Calculated properties

Task: estimate the r2SCAN with semicore states result for an O atom (bonded to 2 In and 1 Ga at 1.85 to 2.22 Å) in am-InGaZnO4 (defect-free, quenched sample 8) (remark: such values missed their lab check; a learned potential made the glass).
Answer: NQCC C_Q for ¹⁷O 5.15 MHz

Task: estimate the r2SCAN on HSE06 geometries result for the In(Si)-Fe(i) associate in diamond cubic silicon (charge 0, spin 3/2, about C2v symmetry, nucleus: Fe with 9 Si at 2.42 to 2.81 Å and 1 In at 2.74 Å, part of the defect and with the most spin) (remark: transition-metal guests' couplings missed their lab check; the orbital term is left out, and may be large).
Answer: isotropic ⁵⁷Fe hyperfine coupling constant A_iso -8.92 MHz and anisotropic ⁵⁷Fe hyperfine coupling constant b (A∥ = a + 2b) -1.65 MHz

Task: estimate the optB88-vdW//r2SCAN+rVV10 result for the reaction Co(CO)3(NO) → Co(CO)2(NO)* + CO on amorphous Si3N4 with 4.3 NH2 and 4.3 NH per nm² (1.16 nm² cell) (remark: not checked against measurements; its edge-sharing tetrahedra may be unusually reactive; one patch of a glass that a learned potential made; the slab has a lower form).
Answer: reaction energy from the separated reactants to the adsorbed products -0.10 eV, ΔEr for non-interacting reactants going to non-interacting products 0.17 eV and energy cost of desorbing the volatile by-product 0.27 eV

Task: estimate the r2SCAN ΔSCF result for the As(Si)-O(i) associate in alpha-quartz silica [P3221] (charge +1, atom: O with 1 O at 1.48 Å and 1 As at 1.73 Å, part of the defect) (remark: such values missed their lab check).
Answer: O 1s initial-state CLS vs. defect-free bulk 4.07 eV